Computed values

Crystal, Symmetry, Method, Width of the hyperbolic region [eV], avg. Im ε_inter for λ from 800 to 2500 nm
intermetallic Nb₄V₂Mo₃, P3̄m1, DFT-r2SCAN, 0.00, 47
Y2Pt3GaAl4, P-4m2, DFT-r2SCAN, 0.00, 35
calcium palladium silicide CaPd₂Si₂, I4/mmm, DFT-r2SCAN, 0.00, 31
PuRhHg, Cmcm, DFT-r2SCAN, 0.00, 51
intermetallic SrLa₂Mg, Immm, DFT-r2SCAN, 0.00, 38
intermetallic Cu₈AuAl₂, C2/m, DFT-r2SCAN, 0.00, 37
intermetallic SrMg₂InGa, I4mm, DFT-r2SCAN, 0.00, 16
intermetallic La₂CuZn, P4/mmm, DFT-r2SCAN, 0.00, 30
intermetallic SmZn₃, Pnma, DFT-r2SCAN, 0.00, 39
In5Te, Cmmm, DFT-r2SCAN, 0.00, 71
intermetallic Sc₂CoAl₃, P6₃/mmc, DFT-r2SCAN, 0.00, 43
intermetallic LaRh₂Pt, R3̄m, DFT-r2SCAN, 0.00, 55
lanthanum yttrium zirconium phosphide La₂YZrP₄, P2/m, DFT-r2SCAN, 0.00, 2.6
intermetallic LaMg₃Cu, P2₁/m, DFT-r2SCAN, 0.00, 54
strontium rhodium silicide SrRh₂Si, Pmmn, DFT-r2SCAN, 0.00, 28
barium iridium indium germanide BaIrInGe, P4/nmm, DFT-r2SCAN, 0.23, 23